When Mn3Ru (space group No. 63) is calculated with DFT (r2SCAN), the net magnetization is 1.0 μB/atom.
We ran DFT (r2SCAN) on Ca3O13V4 (space group No. 15) and found that its net magnetization is 0.0 μB/atom.
When Bi15Mg32O72V (space group No. 143) is calculated with DFT (r2SCAN), the net magnetization is 0.0 μB/atom.
When GeOsTi (space group No. 46) is calculated with DFT (r2SCAN), the net magnetization is 0.0 μB/atom.